compound & space group & theory & density of states within about 0.2 eV of the Fermi energy [states/eV per atom] \\
\hline
tantalum niobium carbide Ta$_2$NbC$_2$ & C2/c & rev-vdW-DF2 & 0.372 \\